We ran LAK on tetragonal PtCuAl4 (space group I422, tetragonal) and found that its density of states within about 0.4 eV of the Fermi level is 0.331 states/eV per atom. When N-site Si (Si(N)) (next to 4 In and 2 Y) in cubic YIn3N4 (space group Pm-3m, cubic) (1 out of 16) is calculated with LDA, the density of states within about 0.4 eV of the Fermi level is 0.196 states/eV per atom. When monoclinic ZrVSe4 (space group Pc, monoclinic) is calculated with PBEsol, the density of states within about 0.4 eV of the Fermi level is 0.371 states/eV per atom, the spin polarisation near the Fermi level is 71.45 % and the largest spin moment on one atom is 1.135 μB. We ran PBEsol on Mg-site In (In(Mg)) (site 2 of 2) in hexagonal Mg6AlSn (space group P-6m2, hexagonal) (1 out of 18) and found that its density of states within about 0.4 eV of the Fermi level is 0.418 states/eV per atom.